Crystal & Space group & System & Functional & Remark & Valence band maximum below the vacuum level [eV] \\
\hline
tetragonal CdK$_2$SiTe$_4$ (1 0 0) & I-42m & film thickness 4.2 Å & r²SCAN & - & 5.35 \\
rhombohedral TlCsO$_2$ (11-20) & R-3m & film thickness 3.5 Å & HSE06 & - & 4.90 \\
monoclinic NaAsS$_2$ (0 0 1) & C2/c & film thickness 5.5 Å & rSCAN & - & 5.49 \\
orthorhombic HgCu$_2$GeSe$_2$Te$_2$ (1 1 0) & Fmm2 & film thickness 6.0 Å & r2SCAN+SOC & - & 5.29 \\
monoclinic BaI$_2$O$_6$ (0 1 0) & C2/c & film thickness 7.9 Å & vdW-DF-cx & - & 6.37 \\
CdHg2S3 & Cmc21 & (100) surface, 18.6 Å film & MS1 & - & 5.17 \\
trigonal Hf$_2$S$_3$Se & P-3m1 & free-standing 2D crystal, 1L & optB86b-vdW & - & 6.21 \\
monoclinic CoTeI & C2/m & free-standing 2D crystal, 1L & r2SCAN+rVV10 & - & 5.19 \\
As$_2$O$_3$ & - & Si$_{As}$ (site 2 of 2) in a sheet, 1/8 substitution & r²SCAN & doubtful & 5.15 \\
orthorhombic Al$_2$NP (1 1 0) & Pmc2$_1$ & film thickness 15.1 Å & r²SCAN & - & 5.38 \\
SbS2 & - & Bi substituting for S (next to 1 Sb) in a sheet, 1 in 20 & r2SCAN+D4 & doubtful & 4.67 \\
tetragonal ReCsO$_4$ (0 0 1) & I4$_1$/amd & film thickness 7.3 Å & LDA & - & 7.41 \\
tetragonal BiAgF$_4$ (1 0 1) & P4/mmm & film thickness 9.8 Å & vdW-DF3-opt2 & - & 6.69 \\
Mg2ZnO3 & Cmmm & (010) surface, 6.4 Å film & HSE06 & - & 5.23 \\
monoclinic Sc$_3$NO$_3$ (0 1 0) & P2$_1$/m & film thickness 4.7 Å & LDA & - & 5.11 \\
WO2F2 & Cc & sheet, 2 layers & rev-vdW-DF2 & - & 9.00 \\
monoclinic TiHf$_2$S$_5$Se & Cm & free-standing 2D crystal, 2-layer-thick film & LDA & - & 6.12 \\
orthorhombic VSe$_2$ & Cmce & free-standing 2D crystal, 1L & rVV10 & - & 5.69 \\
RuTlTeO6 & P312 & (11-20) surface, 5.3 Å film & HSE06 & doubtful & 7.22 \\
K2GeF6 & Fm-3m & (110) surface, 11.6 Å film & WC & - & 8.33 \\
cubic FeLaF$_6$ (0 0 1) & Fm-3m & film thickness 12.8 Å & HSE12 & - & 9.74 \\
orthorhombic Hg$_2$MgSSe$_2$ (1 0 0) & Cmc2$_1$ & film thickness 12.7 Å & LDA & - & 5.94 \\
orthorhombic Ca$_2$SrTe$_3$ (0 1 0) & Immm & film thickness 9.6 Å & PBEsol & - & 4.57 \\
rhombohedral PtSe$_2$ & R-3m & free-standing 2D crystal, 3-layer-thick film & HSE12s & - & 5.44 \\
K$_4$RbF$_5$ & - & thin (110)-oriented layer, ~11 Å thick ({321} of the parent cubic lattice), outermost K replaced by Na & r²SCAN & - & 6.15 \\
NiO2 & - & N substituting for O in a sheet, 1 in 24 & HSE06 & doubtful & 9.47 \\
Mo$_2$W$_3$S$_{10}$ & - & free-standing 2D crystal & HSE06 & - & 6.23 \\
monoclinic AlAuS$_2$ (0 1 0) & P2/c & film thickness 14.1 Å & r2SCAN+rVV10 & - & 5.45 \\
In2Ga6Se7S & Cm & sheet, 2 layers & r2SCAN+D3(BJ) & doubtful & 5.73 \\
rhombohedral ScKSe$_2$ (11-20) & R-3m & film thickness 3.9 Å & HSE06 & - & 5.72 \\
monoclinic AlInSe$_2$ (0 0 1) & C2/c & film thickness 17.2 Å & HSE06 & - & 5.18 \\
tetragonal FeCa$_4$O$_5$ (1 0 0) & I4/m & film thickness 3.7 Å & r²SCAN & - & 3.24 \\